* second intermediate along the reaction coordinate for V–O cleavage by HF$_2$⁻ in water (V$_2$O$_5$ modeled as a VO(OH)$_2$-OVO(OH)$_2$ cluster), 3 further explicit waters, etchant at 1 mol/L, a path on which the metal first binds the new group; at this point: with the bond whole and a new group other than water on the metal: B3LYP-D4/C-PCM V-O distance (bond to the leaving group) 1.729 Å